Computed values

Task: estimate the HSE06 result for lanthanum-site nickel (NiLa) in hexagonal lanthanum oxide (total magnetization (μB): 2 for q = -1, 1 for q = -2, metastable minimum for q = -2) (remark: it has rearranged away from the named sites).
Answer: mass-weighted lattice relaxation ΔQ between the -1 and -2 charge states 7.80 amu^½ Å and maximum atomic displacement between charge states -1 and -2 0.87 angstrom